* hydroxylated α-cristobalite SiO$_2$(101) (4.9 OH/nm², single silanols), etch step (*O)3SiCl + H2O(g) → (*O)3Si(OH) + HCl(g) (H2O replacing Cl), 1.63 nm² cell: RPBE//r2SCAN+rVV10 (remark: r2SCAN+rVV10 missed its lab check on barriers; a higher saddle may lie on the way) activation energy from the adsorbed state 1.26 eV, E(TS) − E(separated reactants) 0.86 eV, transition-state energy relative to the adsorbed products 1.14 eV
* H-covered Si(111) with one adatom bound to each topmost Si, etch step (*Si)Ge(OH)3 + HF(g) → *SiH + GeF(OH)3(g) (HF breaking the last Ge-Si back bond), 1.15 nm² cell: RPBE//r2SCAN+rVV10 (remark: r2SCAN+rVV10 missed its lab check on barriers) activation energy from the adsorbed state 2.09 eV, E(TS) − E(separated reactants) 1.74 eV, transition-state energy relative to the adsorbed products 1.97 eV
* a-Si$_3$N$_4$ with 4.3 NH$_2$ and 4.3 NH groups per nm² after chemisorption of Mo(cht)(CO)$_3$ as Mo(cht)(CO)$_2$* with loss of CO, reaction Mo(cht)(CO)2* + H2 → Mo(cht)(CO)(H2)* + CO, 1.16 nm² cell: ωB97M-V//r2SCAN+rVV10 (remark: not checked against measurements; its edge-sharing tetrahedra may be unusually reactive; one patch of a glass that a learned potential made; the slab has a lower form) activation barrier from the adsorbed state 1.86 eV, apparent barrier (transition state vs. separated reactants) 1.77 eV, reaction energy with the products still adsorbed, referenced to the separated reactants 0.85 eV, ΔE$_{rxn}$ (separated reactants → separated products) 1.03 eV, desorption energy of the gaseous by-product 0.18 eV
* otherwise clean In$_{0.25}$Ga$_{0.75}$N(10$\bar{1}$0) surface, reaction H* + H* → H2(g) (recombinative desorption) at two bonded surface atoms (Ga-H and N-H), 1.39 nm² cell: rev-vdW-DF2//r2SCAN+rVV10 (remark: r2SCAN+rVV10 missed its lab check on barriers; one random arrangement of the alloy) forward activation energy 2.32 eV, barrier for the back reaction of the adsorbed products 0.72 eV
* Si$_{0.5}$Ge$_{0.5}$(100)(2×1) with one H per dimer atom, etch step (*Ge)(*GeH)(*Si)SiH + H2O(g) → (*Ge)(*GeH)(*Si)Si(OH) + H2(g) (H2O replacing H), at a site where one Si atom starts bonded to H at 1.49, Si at 2.36, Ge at 2.40, Ge at 2.45 Å, 1.22 nm² cell: ωB97M-V//r2SCAN+rVV10 with a CCSD(T) cluster correction (remark: r2SCAN+rVV10 missed its lab check on barriers; one random arrangement of the alloy) activation energy from the adsorbed state 1.88 eV, energy of the transition state relative to the isolated reactants 1.63 eV, E$_{TS}$ − E$_{products}$(ads) 2.26 eV, overall activation energy with desorption included, taken as the largest climb from any state to a later one 1.88 eV
* amorphous Al$_2$O$_3$ surface with an OH density of 7.2 nm⁻², reaction [C6H5N]H* + Ru(EtCp)2 → [C6H5N]Ru(EtCp)* + EtCpH (Ru(EtCp)2 = bis(ethylcyclopentadienyl)ruthenium) at a full inhibitor layer of aniline (bound by aniline + OH* → C6H6N* + H2O; 4.5 per nm²), less one molecule per cell,, 1.11 nm² cell: HSE06-D3(BJ)//r2SCAN+rVV10 (remark: not checked against measurements; a higher saddle may lie on the way; crowded by its periodic images; one patch of a glass that a learned potential made; the slab has a lower form) activation barrier from the adsorbed state 4.21 eV
* bare m-HfO$_2$($\bar{1}$11), reaction SiMe3Cl → SiMe3* + Cl* (dissociative adsorption), 1.31 nm² cell: HSE06-D3(BJ)//r2SCAN+rVV10 (remark: r2SCAN+rVV10 missed its lab check on barriers; a lower path may exist) activation energy from the adsorbed state 0.47 eV, apparent activation energy (TS relative to the separated reactants) -0.52 eV, reverse activation energy 1.92 eV, energetic span of the reaction path (largest rise from any state to a later one) 0.47 eV
* clean TiN(100), reaction [C6H13S]* + Ru(tmm)(CO)3 → [C6H13S]Ru(tmm)(CO)2* + CO (Ru(tmm)(CO)3 = tricarbonyl(trimethylenemethane)ruthenium) at a full inhibitor layer of hexanethiol (bound by HexSH → C6H13S* + ½ H2; 5.6 per nm²), less one molecule per cell,, 1.78 nm² cell: r2SCAN+rVV10 (remark: not checked against measurements; a higher saddle may lie on the way; an unconfirmed saddle; its electronic state is in doubt; other bonds change too) activation barrier from the adsorbed state 2.97 eV